Computed values

Calculations on Ba₂HfO₄ (space group I4/mmm) (at 15 gigapascals) with HSE06 (remark: doubtful: two programs disagree under PBEsol) yield an incompressibility of 191 GPa. With PET-OMat-S (machine-learned potential), we obtain for Ta₃NbN₄ (space group Imm2) an incompressibility of 337 GPa.